[PBEsol] monoclinic ZrTaCo4Si4 (C2/m): DOS near EF (about ±0.2 eV) = 0.486 states/eV per atom
[PBEsol] monoclinic MoW2GeSi5 (Cm), +3% biaxial strain in the (100) plane: DOS near EF (about ±0.2 eV) = 0.131 states/eV per atom, strain energy Es = 38.42 meV per atom, mean biaxial stress (tension positive) = 14.26 GPa